DFT results

HSE gives N_Ga in wurtzite GaN in P63mc (charge +1, spin 1/2, about C3v symmetry, nucleus: Ga with 4 N at 1.93 to 1.94 Å, 4.9 Å from the atom with the most spin) (remark: rough, as it's sensitive to the k-mesh; the isotropic part lacks core polarization) a principal ⁶⁹Ga hyperfine value (smallest in size) of 5.96 MHz, a principal ⁶⁹Ga hyperfine value (middle in size) of 5.96 MHz and a principal ⁶⁹Ga hyperfine value (largest in size) of 7.95 MHz.